First-principles data

Q: What does rev-vdW-DF2//r2SCAN+rVV10 give for a neutral Ge atom on Si's site in hydrogen-covered silicon (001)-2×1 surface with its in-plane lattice parameter changed by −3.0% (2.22 nm² cell) (remark: r2SCAN+rVV10 missed its lab check)?
A: The layer-9-to-layer-6 segregation energy, negative values favour segregation is 0.00 eV.